DFT results

- scheelite-type NaO4I (space group I41/a), +1% biaxial strain in the (001) plane, other dimensions held: DFT (LDA) computed band gap 1.21 eV
- FePb2C6P6 (space group P-3): HISS computed band gap 1.69 eV
- Hf1 Se4 Ta1 (space group No. 164), lattice fixed to that of TaPtSe4: r²SCAN+D3(BJ) computed band gap 0.00 eV
- B3 Hf2 Nb2 (space group No. 12), lattice fixed to that of Hf2Nb2C3: DFT (PBEsol) computed band gap 0.00 eV
- B2 Li1 Na1 P4 Rb4 (space group No. 8): evGW0@r²SCAN computed band gap 3.16 eV
- Pb3 Se1 Te2 (space group No. 139): hybrid DFT (HSE06) computed band gap 0.87 eV
- Ag2 Ir1 Mn3 (space group No. 6): hybrid DFT (HSE06) computed band gap 0.00 eV
- Pb4 Se4 Te1 Zn1 (space group No. 156): DFT (PBEsol) computed band gap 0.89 eV
- Ag2 Nb1 V3 W2 (space group No. 25), pressurized to 3 GPa: DFT (LDA) computed band gap 0.00 eV
- C2 F6 S2 Se6 Zn1 (space group No. 148): HSE06+D3(BJ) computed band gap 0.47 eV
- Ba1 O6 Sb1 Sc1 Sr1 (space group No. 146), lattice fixed to that of BaSrScBiO6: DFT (PBEsol) computed band gap 3.20 eV
- Cd5 Mg1 Se6 (space group No. 189), lattice fixed to that of Ca5MgSe6: DFT (PBEsol) computed band gap 0.00 eV
- tetragonal Bi4Ti3O12, pressurized to 2.5 GPa: LDA+U computed band gap 1.52 eV [experiment: Bi4Ti3O12 (phase not stated) at ambient pressure: band gap = 2.9 eV]
- TaTi2SiC4 (space group P3m1), -4.5% biaxial strain in the (10-10) plane, other dimensions held: hybrid DFT (HSE06) computed band gap 0.00 eV
- Hf1 I2 S2 (space group No. 2): HSE06+D3 computed band gap 2.33 eV
- Cs2CuBrCl6 (space group I4/mmm), +1.5% shear strain between [001] and [100]: DFT (LDA) computed band gap 0.65 eV
- Nb3 Se1 Te7 W1 (space group No. 160): rev-vdW-DF2 computed band gap 0.00 eV
- Ga3 Hf5 (space group No. 193): DFT (r2SCAN) computed band gap 0.00 eV
- CH6N4O4 (space group No. 14), pressurized to 8 GPa: optB88-vdW computed band gap 1.69 eV
- C6H11NO2 (space group Pna21), at 8 GPa: DFT (LDA) computed band gap 4.33 eV
- Cl2 O1 Zn2 (space group No. 70), +1.5% [001] uniaxial strain: DFT (PBEsol) computed band gap 2.25 eV
- Mg4SnSiO8 (space group P3m1), -1% uniaxial strain along [1-100]: TASK computed band gap 4.69 eV
- Pb3 Sn2 Te6 Zn1 (space group No. 12): hybrid DFT (HSE06) computed band gap 0.51 eV
- N-Nb2O5, biaxially strained by -1.2% in the (001) plane: DFT (r2SCAN) computed band gap 2.24 eV [experiment: unstrained Nb2O5 (phase not stated): band gap = 3.4 eV (approximate)]